DFT results

HfO2 [Pca21], Mg on Hf's site next to a vacancy of O, charge +1, spin 1/2, on the O site with 3 Hf at a mean 2.10 Å, about C1 symmetry, nucleus: O with 3 Hf at 2.04 to 2.23 Å, 2.56 Å from the atom with the most spin / DD-PBE0 on HSE06 geometries (remark: this charge is never the stable one; the electron may be partly the host's own) / isotropic ¹⁷O hyperfine constant A_iso: -14.3 MHz / uniaxial hyperfine constant b of the oxygen-17 nucleus (A∥ = a + 2b): -15.5 MHz / ¹⁷O nuclear quadrupole coupling e²Qq/h: 2.06 MHz / spin density integrated over the atom's Voronoi cell: 0.089 electrons
m-ZrO2, Bi_{Zr}, charge 0, spin 1/2, about C1 symmetry, nucleus: O with 3 Zr at 2.16 to 2.24 Å and 1 Bi at 2.27 Å, 2.27 Å from the atom with the most spin / PBEsol on HSE06 geometries (remark: this charge is never the stable one) / isotropic ¹⁷O hyperfine constant A_iso: -41.5 MHz / uniaxial hyperfine constant b of the oxygen-17 nucleus (A∥ = a + 2b): -19.9 MHz / ¹⁷O nuclear quadrupole coupling e²Qq/h: -2.31 MHz / spin density integrated over the atom's Voronoi cell: 0.128 electrons
ordered Hf0.5Zr0.5O2 [Pc, #7], Ga_{Hf}-F_{O} pair, polar orthorhombic phase, Hf and Zr in alternate (001) planes, charge +1, spin 1/2, on the O site with 2 Hf and 1 Zr at a mean 2.11 Å, about C1 symmetry, nucleus: O with 2 Hf at 2.01 to 2.21 Å and 1 Zr at 2.16 Å, 2.68 Å from the atom with the most spin / PBEsol on HSE06 geometries (remark: a lower, rearranged state exists) / isotropic ¹⁷O hyperfine constant A_iso: -5.39 MHz / uniaxial hyperfine constant b of the oxygen-17 nucleus (A∥ = a + 2b): -14.0 MHz / ¹⁷O nuclear quadrupole coupling e²Qq/h: 1.53 MHz / spin density integrated over the atom's Voronoi cell: 0.088 electrons
sapphire (Al2O3), H_{i}-Zr_{Al} pair, charge +1, spin 1/2, about C1 symmetry, nucleus: O with 3 Al at 1.85 to 1.98 Å, 1 Zr at 2.01 Å and 1 H at 2.07 Å, 2.07 Å from the atom with the most spin, mean of 2 alike / DFT-HSE06 (remark: this charge is never the stable one) / isotropic ¹⁷O hyperfine constant A_iso: -7.10 MHz / uniaxial hyperfine constant b of the oxygen-17 nucleus (A∥ = a + 2b): -7.17 MHz / ¹⁷O nuclear quadrupole coupling e²Qq/h: 2.38 MHz / nuclear quadrupole coupling asymmetry η: 0.89 / spin density integrated over the atom's Voronoi cell: 0.037 electrons / l = 0 projected spin population in the atom's PAW sphere: 0.001 electrons
zircon-type HfSiO4, Vac_{O}-La_{Hf} pair, charge +2, spin 1/2, about C1 symmetry, nucleus: O with 1 Si at 1.65 Å and 2 Hf at 2.16 to 2.28 Å, 2.28 Å from the atom with the most spin / PBEsol on HSE06 geometries (remark: the defect's images may have set the spin's place) / isotropic ¹⁷O hyperfine constant A_iso: -31.2 MHz / uniaxial hyperfine constant b of the oxygen-17 nucleus (A∥ = a + 2b): -44.8 MHz / ¹⁷O nuclear quadrupole coupling e²Qq/h: 3.17 MHz / spin density integrated over the atom's Voronoi cell: 0.281 electrons
MgO (magnesium oxide) [Fm-3m, #225], Ti_{Mg}-Sc_{Mg} pair, charge 0, spin 3/2, about C2v symmetry, nucleus: O with 5 Mg at 2.09 to 2.12 Å and 1 Sc at 2.22 Å, 4.59 Å from the atom with the most spin, mean of 2 alike / r²SCAN on HSE06 geometries (remark: in a test radical the isotropic part was over 25% off the all-electron value) / isotropic ¹⁷O hyperfine constant A_iso: -0.36 MHz / uniaxial hyperfine constant b of the oxygen-17 nucleus (A∥ = a + 2b): -0.28 MHz
anatase TiO2 [I41/amd], Co on Ti's site, charge +2, spin 3/2, about C1 symmetry, nucleus: O with 1 Co at 1.78 Å and 2 Ti at 2.20 to 2.38 Å, 1.78 Å from the atom with the most spin / PBEsol on HSE06 geometries (remark: a lower, rearranged state exists; another electronic state than HSE06's) / isotropic ¹⁷O hyperfine constant A_iso: -9.14 MHz / uniaxial hyperfine constant b of the oxygen-17 nucleus (A∥ = a + 2b): -24.4 MHz / ¹⁷O nuclear quadrupole coupling e²Qq/h: -4.24 MHz / spin density integrated over the atom's Voronoi cell: 0.670 electrons
alpha-quartz SiO2, H_{i}-S_{O} pair, charge 0, spin 1/2, about C1 symmetry, nucleus: O with 2 Si at 1.61 Å, 2.55 Å from the atom with the most spin / DD-PBE0 on HSE06 geometries (remark: this charge is never the stable one) / isotropic ¹⁷O hyperfine constant A_iso: -17.0 MHz / uniaxial hyperfine constant b of the oxygen-17 nucleus (A∥ = a + 2b): -2.41 MHz / ¹⁷O nuclear quadrupole coupling e²Qq/h: -5.56 MHz / spin density integrated over the atom's Voronoi cell: 0.015 electrons
β-Ga2O3 [C2/m], F on O's site next to Ti on Ga's site, charge +1, spin 1/2, on the O site with 3 Ga at a mean 1.91 Å and the Ga site with 6 O at a mean 2.00 Å, about C1 symmetry, nucleus: O with 2 Ga at 1.83 to 1.93 Å and 1 Ti at 1.99 Å, 1.99 Å from the atom with the most spin / r²SCAN on HSE06 geometries (remark: in a test radical the isotropic part was over 25% off the all-electron value) / isotropic ¹⁷O hyperfine constant A_iso: 1.35 MHz / uniaxial hyperfine constant b of the oxygen-17 nucleus (A∥ = a + 2b): -2.38 MHz